Computed values

DFT (r2SCAN) gives an ordered Cs0.25Na0.75Li3SiO4(0 0 1) slab [I4/m, no. 87] a surface energy σ of 0.70 J/m^2.
r2SCAN+D4 gives an ordered Zr0.5Ti0.5Te2(0 0 1) slab [P2/m, no. 10] a surface energy σ of 0.14 J/m^2.
DFT (r2SCAN) gives the (310) surface of zircon-type ScAsO4 [I41/amd] a surface energy σ of 0.86 J/m^2.
DFT (r2SCAN) predicts that a (1 0 0) slab of BaCe2O4 (barium cerium oxide) [Pnma, no. 62] has a surface energy σ of 0.74 J/m^2.
DFT (r2SCAN) gives an intermetallic YHgIn(20-23) slab [P63mc, no. 186] a surface energy σ of 1.12 J/m^2.
DFT (r2SCAN) predicts that an intermetallic NbWMo(1 1 1) slab [Fmm2, no. 42] has a surface energy σ of 3.22 J/m^2.
DFT (r2SCAN) gives the (11-23) surface of W9C4 [R32] a surface energy σ of 3.09 J/m^2.
DFT (r2SCAN) predicts that a (2 0 1) slab of Zr6O (zirconium oxide) [P2221, no. 17] has a surface energy σ of 1.77 J/m^2.